First-principles data

CuZn2GaS4 (No. 121) (uniaxial [001] strain of +2%) was studied in GGA-PBEsol, where its direction-averaged hole mass mh (harmonic mean) equals 0.396 mₑ.